Computed values

With PBE+D3(BJ), we obtain for a neutral Mo self-interstitial in ReMoW2S8 [No. 25] (24-atom cell) a density of states within about 0.4 eV of the Fermi energy of 0.309 states/eV per atom. Calculations on a C-on-N substitution (next to 3 Al and 1 In) in Al2InN2P [No. 156] (12.5% C) with r²SCAN yield a cell parameter a of 3.449 Å, a c-axis lattice parameter of 8.860 Å, a mean dopant-site bond length (CN = 4) of 2.072 Å and a ΔV/V (per-atom volumes) of -0.080 %. Calculations on a (11-20) slab of AlScN2 [No. 156] (5.0 Å film) with GGA-PBEsol yield a conduction band minimum below the vacuum level of 2.61 eV. With GGA-PBEsol, we obtain for Ba4HfO6 [R-3c] a cell volume per atom of 18.0 Å3/atom. With GGA-PBE, we obtain for Bi2InAg3O6 [No. 12] an orientationally averaged effective hole mass (harmonic average) of 1.649 m0 and a frequency of the highest optical mode at Γ in the computed cell of 532.8 1/cm. Calculations on an isolated sheet of W3NbS4Se4 [No. 8] (2 layers) with rev-vdW-DF2 yield a work function Φ of 5.79 eV. Calculations on a neutral H interstitial in wurtzite AlP [P63mc] (36-atom cell, P-rich) with PET-OMat-S (machine-learned potential) yield an energy of formation of 1.38 eV. Calculations on a (110) slab of thortveitite (Sc2Si2O7) (5.1 Å film) with GGA-PBE yield an ionization energy of 6.92 eV. Calculations on a (11-20) slab of InAlN2 [No. 160] (9.9 Å film) with GGA-PBEsol yield a specific surface energy of 1.53 J m⁻². Calculations on Sn2GeSiO8 [Pm] with GGA-PBEsol yield an incompressibility of 220 GPa. With r²SCAN, we obtain for a Zr-on-Nb substitution in Co3Nb2Ta [No. 123] (1 in 8) a cell parameter a of 3.086 Å, a c-axis lattice parameter of 9.272 Å, a mean dopant-site bond length (CN = 8) of 2.721 Å and a ΔV/V (per-atom volumes) of 0.967 %. With GGA-PBEsol, we obtain for Al2Co3GeO8 [No. 44] (remark: doubtful) a density of states within about 0.4 eV of the Fermi energy of 0.429 states/eV per atom and an electron spin polarization in an energy window around EF of -4.65 %. Calculations on a neutral Ti-on-Hf antisite (site 2 of 3) in Ti3Hf3N4O6 [No. 8] (48-atom cell, from the pure elements) with GGA-PBE (remark: doubtful: it includes the strain energy of another functional's geometry) yield an energy of formation of 0.95 eV. Calculations on HfRbCsF6 [No. 156] with vdW-DF-C09 yield an average electron effective mass of 1.18 m0. Calculations on a Cd-on-Al substitution in AlB2 [No. 191] (1 in 8) with GGA-PBEsol yield a cell parameter a of 3.027 Å, a c-axis lattice parameter of 3.332 Å, a mean dopant-site bond length (CN = 12) of 2.480 Å and a ΔV/V (per-atom volumes) of 4.065 %. Calculations on an isolated sheet of β-HfNCl (2 layers) with MACE-MPA-0+D3(BJ) (machine-learned potential) yield an energy of cleavage of 0.38 J m⁻².